Simulation summary

compound, system, theory, remark, result
gas-phase protolysis Rh(EtCp)(chd) + PH3 → Rh(PH2)(chd) + EtCpH, "EtCpH: 1-ethylcyclopentadiene, chd: 1,3-cyclohexadiene", ωB97M-V//ωB97X-D3(BJ), this method missed its lab check on activation energies; the saddle lies below the separated products, "enthalpy of activation at 298 K (singlet pathway, from separated reactants) 127.0 kJ mol⁻¹"
formation of Ir(CO)4 and NH3 from IrH(CO)4 and NH2 via gas-phase abstraction, -, PW6B95-D3(BJ)//ωB97X-D3(BJ), the same calculation in ωB97M-V missed its lab check on activation energies; strong spin-orbit coupling is left out, "Δ‡H at 298 K (doublet PES, referenced to separated reactants) -3.6 kJ mol⁻¹"
gas-phase protonolysis V(N(CH3)2)4 + CH3OH → V(N(CH3)2)3(CH3O) + HN(CH3)2, -, r2SCAN-D4//ωB97X-D3(BJ), the same calculation in ωB97M-V missed its lab check on activation energies, "Δ‡H at 298 K (doublet PES, referenced to separated reactants) 1.5 kJ mol⁻¹"
gas-phase ligand exchange between Sb(N(CH3)2)3 and AlH3 yielding SbH(N(CH3)2)2 and AlH2(N(CH3)2), -, PW6B95-D3(BJ)//ωB97X-D3(BJ), not checked against measurements; the saddle lies below the separated products, "enthalpy of activation at 298 K (singlet pathway, from separated reactants) -94.5 kJ mol⁻¹"
gas-phase formation of NbBrCl4 and HCl from NbCl5 and HBr by protonolysis, -, CCSD(T)//ωB97X-D3(BJ), "the same calculation in ωB97M-V missed its lab check on activation energies; its basis overbinds saddles with such heavy atoms, so the barrier is probably too low", "enthalpy of activation at 298 K (singlet pathway, from separated reactants) 16.8 kJ mol⁻¹"
SiH2(N(CH3)2)(OH) + H2O → SiH(N(CH3)2)(OH)2 + H2 (gas phase), -, r2SCAN-D4//ωB97X-D3(BJ), the same calculation in ωB97M-V missed its lab check on activation energies, "enthalpy of activation at 298 K (singlet pathway, from separated reactants) 99.5 kJ mol⁻¹"
gas-phase formation of SiCl2I2 and H2 from SiHClI2 and HCl by protonolysis, -, PW6B95-D3(BJ)//ωB97X-D3(BJ), the same calculation in ωB97M-V missed its lab check on activation energies, "enthalpy of activation at 298 K (singlet pathway, from separated reactants) 162.2 kJ mol⁻¹"
gas-phase formation of BCl2SCH3 and HCl from BCl3 and CH3SH by protonolysis, -, r2SCAN-D4//ωB97X-D3(BJ), the same calculation in ωB97M-V missed its lab check on activation energies, "enthalpy of activation at 298 K (singlet pathway, from separated reactants) 43.0 kJ mol⁻¹"
gas-phase formation of BH3 and HBr from BH2Br and H2 by protonolysis, -, r2SCAN-D4//ωB97X-D3(BJ), the same calculation in ωB97M-V missed its lab check on activation energies; the saddle lies below the separated products, "enthalpy of activation at 298 K (singlet pathway, from separated reactants) 75.0 kJ mol⁻¹"
gas-phase ligand exchange between Ti(N(CH3)2)4 and SiH(CH3)3 yielding TiH(N(CH3)2)3 and Si(CH3)3(N(CH3)2), -, r2SCAN-D4//ωB97X-D3(BJ), not checked against measurements; a lower saddle may exist, "enthalpy of activation at 298 K (singlet pathway, from separated reactants) 68.0 kJ mol⁻¹"
formation of YCl2 and SiCl4 from YCl3 and SiCl3 via gas-phase abstraction, -, r2SCAN-D4//ωB97X-D3(BJ), the same calculation in ωB97M-V missed its lab check on activation energies; the saddle lies below the separated products, "Δ‡H at 298 K (doublet PES, referenced to separated reactants) -40.3 kJ mol⁻¹"
gas-phase formation of Ta(CH3CH2O)Cl4 and HCl from TaCl5 and CH3CH2OH by protonolysis, -, CCSD(T)//ωB97X-D3(BJ), "the same calculation in ωB97M-V missed its lab check on activation energies; its basis overbinds saddles with such heavy atoms, so the barrier is probably too low", "enthalpy of activation at 298 K (singlet pathway, from separated reactants) -20.0 kJ mol⁻¹"
the gas-phase ligand exchange VCl4 + Si2H6 → VHCl3 + SiH3SiH2Cl, -, PW6B95-D3(BJ)//ωB97X-D3(BJ), not checked against measurements, "Δ‡H at 298 K (doublet PES, referenced to separated reactants) 93.1 kJ mol⁻¹"
gas-phase protolysis Pt(MeCp)(CH3)3 + CH3C(O)OH → Pt(CH3C(O)O)(CH3)3 + MeCpH, MeCpH: 1-methylcyclopentadiene, ωB97M-V//ωB97X-D3(BJ), "this method missed its lab check on activation energies; part of the path wasn't followed, so the barrier may be higher", "enthalpy of activation at 298 K (singlet pathway, from separated reactants) 73.6 kJ mol⁻¹"